DFT results

Compound, Symmetry, Method, Result
monoclinic CsNa2Fe3(P2O7)2Cl, "C2/c, monoclinic", r²SCAN+U, cesium 5p occupation number per atom 6.0; centroid of the occupied Cs 5p PDOS (E_VBM = 0) -7.46 eV; iron 3d occupation number per atom 6.2; centroid of the occupied Fe 3d PDOS (E_VBM = 0) -3.24 eV; phosphorus 3p occupation number per atom 1.1; centroid of the occupied P 3p PDOS (E_VBM = 0) -6.77 eV
VCrRhIr, Pmmm, DFT (r2SCAN), vanadium 3d occupation number per atom 3.8; occupied V 3d band center relative to the Fermi level -2.31 eV; chromium 3d occupation number per atom 4.9; occupied Cr 3d band center relative to the Fermi level -2.28 eV; rhodium 4d occupation number per atom 8.2; occupied Rh 4d band center relative to the Fermi level -3.28 eV